DFT results

compound & space group & system & method & remark & result \\
\hline
Li2PdS2 & Immm & - & PBE & doubtful & hole mass (harmonic mean over directions) 1.275 m_e \\
W3MoSe4Te4 & Cm & (100) plane strained biaxially by +1.6% & MACE-MPA-0+D3(BJ) (machine-learned potential) & - & volume 23.0 Å³ per atom \\